First-principles data

[revPBE] BaSnP2O8 (space group C2/m), neutral O vacancy (site 2 of 3), 36-atom cell, from the pure elements (remark: doubtful: it includes the strain energy of another functional's geometry): E_f = 3.37 eV
[hybrid DFT (HSE06)] HfO2, (100) thin film, about 7 Å thick: calculated bandgap = 5.25 eV
[r2SCAN+D3(BJ)] trigonal GeSSe (space group P3m1), tantalum at the germanium position (Ta_Ge), 1 in 9: cell length a = 3.526 Å, cell parameter along the c axis = 6.054 Å, mean dopant-site bond length (CN = 6) = 2.520 Å, lattice volume change on a per-atom basis = 2.635 %
[DFT (r2SCAN)] hexagonal W2NbTa3C6 (space group P-62m): enthalpy of formation = -0.24 eV/atom
[DFT (r2SCAN)] tetragonal Fe3O4 (space group I4_1/amd), copper at the iron position (Cu_Fe) (4-fold site), 1 in 12: electronic DOS in a window of about ±0.4 eV centered on the Fermi energy = 0.342 states/eV per atom, spin polarization around the Fermi energy = -78.32 %, net spin magnetization integrated over the cell = 23 μB, highest spin magnetic moment among all atomic sites = 3.922 μB
[rev-vdW-DF2] orthorhombic ScHO2 (space group Cmc2_1), 2D slab, 1 layer: hole eff. mass (directional harmonic avg.) = 0.783 m_e
[hybrid DFT (HSE06)] orthorhombic Rb3Cs3Cl3IBr2 (space group Cmm2): calculated largest spacing between adjacent energy levels near the Fermi level = 5.415 eV, calculated energy of the lowest unoccupied state relative to the highest occupied state = 5.415 eV
[DFT-PBE] AuCuSn2 (space group Imm2), (010) surface, 5.3 Å film: E_vac − EF = 4.35 eV
[PET-MAD-S 1.6 (machine-learned potential)] CsCl-type ThAs: K0 = 84 GPa; vs experiment: ThAs (phase not stated): bulk modulus 118 GPa
[DFT (LDA)] HfSi, (100) thin film, about 14 Å thick, with Zr for the outermost Hf: E_vac − EF = 2.92 eV
[r2SCAN+rVV10] Hf3SSe5 (space group P3m1), neutral Hf vacancy (site 3 of 3), 63-atom cell, from the pure elements (remark: doubtful: it includes the strain energy of another functional's geometry): E_f = 7.80 eV
[MACE-MPA-0 (machine-learned potential)] Hg4S2SeTe (space group Cm), (010) surface, 6.5 Å film: surface energy = 0.12 J/m²